| Compound | Symmetry | Theory | Mean density of states in a window of roughly ±0.2 eV centred on E_F [states/eV per atom] | Spin polarization near the Fermi level [%] | Largest atomic spin magnetic moment [μ_B] |
|---|---|---|---|---|---|
| NiK₂Cl₄ | I4/mmm | AM05 | 0.303 | 18.48 | 0.524 |